- pyrochlore Sc2Mn2O7, Ti_Sc, 1/8 substitution: PBEsol (remark: doubtful: the cell isn't fully relaxed) substitutional energy 1.7 eV
- KLi2AcBi2 (space group P-3m1), Zn substituting for Li, 1 in 8: rev-vdW-DF2 (remark: doubtful: it includes the strain energy of another functional's geometry) substitutional energy 0.9 eV
- Zr2TiMoC4 (space group R3m), Ge_C (next to 3 Mo and 3 Zr), 1/16 substitution: r2SCAN (remark: doubtful: the cell, or its vacuum, may be too small for this result) substitutional energy 1.9 eV
- fergusonite LaNbO4 (space group C2/c), Y_La, 1/4 substitution: r2SCAN substitutional energy 0.0 eV